According to DFT (PBEsol), the (001) surface of rock-salt NbC [Fm-3m] (11.1 Å film) has a surface energy per unit area of 1.72 J m-2. In the lab, NbC (Fm-3m) shows a mean surface energy of 2.35 J/m².
At the DFT-LDA level, a (112̄0)-oriented AlInSc₂N₄ surface [R3̄m] (7.9 Å thick film) (remark: doubtful: it includes the strain energy of another functional's geometry) shows a surface energy per unit area of 2.68 J m-2.
According to SevenNet-l3i5 (machine-learned potential), a (100)-oriented rutile-type rhodium dioxide surface (6.7 Å thick film) has a surface energy per unit area of 1.48 J m-2.
At the DFT (r2SCAN) level, a (010)-oriented Al₃CuNiCo surface [Amm2] (8.2 Å thick film) shows a surface energy per unit area of 1.65 J m-2.
At the DFT (PBEsol) level, a (010)-oriented NbTaAsP surface [Imm2] (5.1 Å thick film) shows a surface energy per unit area of 2.86 J m-2.
At the DFT (PBEsol) level, a (010)-oriented orthorhombic barium fluoride surface [Pnma] (8.2 Å thick film) (remark: doubtful: it includes the strain energy of another functional's geometry) shows a surface energy per unit area of 0.55 J m-2. In the lab, BaF2 (phase not stated) shows a surface energy of 0.28 J/m² (78 K).
At the DFT (PBEsol) level, the (10-10) surface of Sc2AlN3 [P-3m1] (8.1 Å film) (remark: doubtful: it includes the strain energy of another functional's geometry) shows a surface energy per unit area of 3.14 J m-2.
According to DFT-LDA, a (110)-oriented Ge₂N₂O surface [Cmc2₁] (19.7 Å thick film) (remark: doubtful: it includes the strain energy of another functional's geometry) has a surface energy per unit area of 1.52 J m-2.
At the DFT (PBEsol) level, the (100) facet of SiO₂ (silica) [P2₁] (4.4 Å thick film) shows a surface energy per unit area of 0.57 J m-2. When SiO2 (amorphous) is measured, the mean surface energy is 0.259 J/m² (296 K, surface in air, HF solution calorimetry).
At the DFT (r2SCAN) level, a (112̄0)-oriented AlCu₂Ni surface [R3̄m] (6.5 Å thick film) (remark: doubtful: it includes the strain energy of another functional's geometry) shows a surface energy per unit area of 1.51 J m-2.
At the DFT (r2SCAN) level, the (11-20) surface of BiCu [P63/mmc] (4.4 Å film) shows a surface energy per unit area of 0.47 J m-2.
At the MACE-MPA-0 (machine-learned potential) level, the (001) facet of YNbO₄ (yttrium niobate) [P2/c] (13.1 Å thick film) shows a surface energy per unit area of 0.84 J m-2.
At the DFT (PBE) level, a (001)-oriented monoclinic AlGaO₃ surface (22.2 Å thick film) (remark: doubtful: it includes the strain energy of another functional's geometry) shows a surface energy per unit area of 1.18 J m-2.
At the PET-OMAD-S (machine-learned potential) level, the (101̄0) facet of LiGaS₂ (lithium thiogallate) [P3̄m1] (15.3 Å thick film) shows a surface energy per unit area of 0.45 J m-2.
According to WC, a (010)-oriented NiFe₃ surface [Cmmm] (7.8 Å thick film) (remark: doubtful: it includes the strain energy of another functional's geometry) has a surface energy per unit area of 2.60 J m-2.
According to PET-OMAD-S (machine-learned potential), the (11-20) surface of AlBN2 [P3m1] (5.7 Å film) has a surface energy per unit area of 0.79 J m-2.
According to MACE-MPA-0 (machine-learned potential), the (001) surface of MoCo2B4 [Immm] (18.5 Å film) has a surface energy per unit area of 2.52 J m-2.
At the SevenNet-0 (machine-learned potential) level, the (10-10) surface of SrAg4Sb2 [R-3m] (4.1 Å film) shows a surface energy per unit area of 0.65 J m-2.
At the DFT-LDA level, a (112̄0)-oriented Al₃BAs₄ surface [R3m] (5.8 Å thick film) shows a surface energy per unit area of 0.72 J m-2.
According to DFT (PBEsol), a (112̄0)-oriented ZnCd₂S₂Se surface [P3m1] (8.3 Å thick film) (remark: doubtful: it includes the strain energy of another functional's geometry) has a surface energy per unit area of 0.32 J m-2.
At the PET-OMat-S (machine-learned potential) level, a (112̄0)-oriented GaAlAsBi surface [R3m] (8.4 Å thick film) shows a surface energy per unit area of 0.34 J m-2.
At the DFT (PBE) level, the (010) surface of GeSi2N4 [P21/m] (4.4 Å film) (remark: doubtful: it includes the strain energy of another functional's geometry) shows a surface energy per unit area of 2.50 J m-2.
According to DFT (PBEsol), a (112̄0)-oriented SrKCO₃F surface [P6̄m2] (13.1 Å thick film) has a surface energy per unit area of 0.45 J m-2.
According to DFT (PBE), the (11-20) surface of YScAlN3 [P3m1] (4.8 Å film) has a surface energy per unit area of 2.30 J m-2.
At the PET-MAD-S 1.6 (machine-learned potential) level, a (010)-oriented Pt₂GeSi surface [Pmc2₁] (6.1 Å thick film) shows a surface energy per unit area of 1.72 J m-2.
At the DFT (PBEsol) level, the (101) surface of HfWO4 [P4/mmm] (8.6 Å film) shows a surface energy per unit area of 1.08 J m-2.
At the DFT (PBEsol) level, a (0001)-oriented β-germanium nitride surface [P6₃/m] (7.7 Å thick film) shows a surface energy per unit area of 2.17 J m-2.
According to DFT-LDA, a (112̄0)-oriented B₂AsSb surface [R3m] (7.1 Å thick film) (remark: doubtful: it includes the strain energy of another functional's geometry) has a surface energy per unit area of 1.50 J m-2.
According to MACE-MPA-0 (machine-learned potential), a (100)-oriented RhLaGe₃ surface [I4mm] (6.7 Å thick film) has a surface energy per unit area of 0.92 J m-2.
According to DFT (PBEsol), a (010)-oriented GeSiO₄ surface [Pc] (21.2 Å thick film) has a surface energy per unit area of 1.52 J m-2.
At the PET-MAD-S 1.6 (machine-learned potential) level, a (001)-oriented rock salt calcium selenide surface [Fm3̄m] (14.7 Å thick film) shows a surface energy per unit area of 0.44 J m-2.
At the PET-OMat-S (machine-learned potential) level, a (001)-oriented fcc ruthenium surface (9.5 Å thick film) shows a surface energy per unit area of 3.01 J m-2.